Simulation summary

Fe9ZnCd2 (#65) was studied in hybrid DFT (HSE06) (remark: doubtful: it includes the strain energy of another functional's geometry), where its Fe3Zn–Fe3Cd mixing energy (P4/mmm endmembers as reference) equals 146.1 meV atom⁻¹.